Calculated properties

At the r²SCAN+rVV10 level, rs-ZnO with 4.17% Hf and 4.17% charge-compensating vacancies on the cation sites (no applied stress, one SQS realization with cell contents Zn₄₄Hf₂O₄₈) shows an average Bader charge per Hf atom of 2.66 e, an average Bader charge per Zn atom of 1.34 e and an average Bader charge per O atom of -1.34 e.